Calculated properties

orthorhombic calcium iodide (CaI2) (Pnnm), (001) surface, 6.8 Å slab
functional: LDA
surface energy σ: 0.41 J m-2